formula & case & theory & remark & IR intensity per cell with the field normal to the surface [km/mol] \\
\hline
α-cristobalite SiO2(101) with 4.9 NH2 per nm² & band of the rock of NH2 bonded to Si (mixed with the motion of the slab's own bonds; Si-N stretch of NH2 bonded to Si; 9 modes per cell), 1.6 nm² cell & rev-vdW-DF2 & not checked against measurements; one of several forms of this termination & 390 \\
pristine Si(100) in the p(2×2) asymmetric-dimer structure & band of the rock of CH3 bonded to C (mixed with the C-C stretch of CH3 bonded to C; rock of CH3 bonded to N; the 2nd highest in wavenumber of 4 such; 5 modes per cell) at the reacting site after the step Hf(NEtMe)4 → Hf(NEtMe)3* + NEtMe*, slab model with a cell area of 1.2 nm² & r2SCAN+rVV10 & not checked against measurements; this method's intensities are noisy on Si and Ge, and weak ones by twofold or more; the product may have lower forms & 6.2 \\
NH$_2$/NH-terminated β-Si$_3$N$_4$(0001) (6.0 NH$_2$ nm⁻², 6.0 NH nm⁻²) & band of the antisymmetric N-H stretch of hydrogen-bonded NH2 bonded to Hf and Si (one mode per cell) at the reacting site before the step N-HfCl3* + NH3 → N-HfCl2(NH2)* + HCl (earlier: HfCl4 binds at N-H and loses Cl as HCl), slab model with a cell area of 1.5 nm² & r2SCAN+rVV10 & not checked against measurements & 23 \\
Ru(0001), with a quarter layer of O in hcp hollows (2×2) & band of the antisymmetric Ru-O stretch of O bonded to three Ru (8 modes per cell), slab model with a cell area of 1.0 nm² & DFT-PBEsol & not checked against measurements & 0.0 \\
hydroxyl-terminated beta-Ga$_2$O$_3$(010) with 5.8 terminal and 5.8 bridged OH per nm² & band of the bend of OH bonded to two Ga (mixed with the bend of OH bonded to Ga; the 5th highest in wavenumber of 6 such; 5 modes per cell), slab model with a cell area of 1.4 nm² & rev-vdW-DF2 & not checked against measurements & 32 \\
dimerized Ge(100)-(2×1) slab with one Ge–OH and one Ge–H bond per dimer (all Ge–OH on the same side of the row) & band of the twist of CH2 bonded to C and N (mixed with the wag of CH2 bonded to C and N; the higher in wavenumber of 2 such; one mode per cell) at the reacting site after the step O-H* + Hf(NEtMe)4 → O-Hf(NEtMe)3* + HNEtMe, slab model with a cell area of 1.3 nm² & r2SCAN+rVV10 & not checked against measurements; this method's intensities are noisy on Si and Ge, and weak ones by twofold or more; the product may have lower forms & 8.5 \\
hydroxylated monoclinic HfO2(-111), with 2.3 terminal OH and 2.3 bridging OH per nm² & band of the bend of OH bonded to two Hf (the lower in wavenumber of 2 such; one mode per cell) at the reacting site before the step O-H* + SiMe3Cl → O-SiMe3* + HCl, 1.3 nm² cell & r2SCAN+rVV10 & not checked against measurements & 35 \\
AlN(0001) with a full mixed monolayer on the first-layer Al atoms (75% OH, 25% H$_2$O) & band of the O-H stretch of hydrogen-bonded OH2 bonded to Al (the 3rd highest in wavenumber of 6 such; one mode per cell), slab model with a cell area of 1.0 nm² & r2SCAN+rVV10 & not checked against measurements; the slab has an unscreened polarization field; noisy force constants & 4.4 \\